Calculated properties

amorphous In-Ga-Zn oxide (In:Ga:Zn = 3:2:1), In atom (bonded to 5 O; 3.01 Å from the defect) at interstitial H (charge -1; as a hydroxyl; nearest metals Ga at 2.4 Å, In at 2.8 Å, In at 3.0 Å, In at 3.2 Å and Ga at 3.2 Å); HSE06 on r2SCAN geometries (remark: such values missed their lab check, which had only other elements; a learned potential made the glass; it may ionize in a larger cell; metals trap two of the electrons, and in HSE06 such forms are almost never as stable as charge +1; includes a lasting rearrangement of the glass); quadrupole coupling C_Q of ¹¹⁵In: 103 MHz
a-In–Ga–Zn–O with cation ratio In:Ga:Zn = 1:4:1, In atom (bonded to 5 O at 2.03 to 2.36 Å), quenched, defect-free, sample ID 3; HSE06 on r2SCAN geometries (remark: such values missed their lab check, which had only other elements; a learned potential made the glass); quadrupole coupling C_Q of ¹¹⁵In: 98 MHz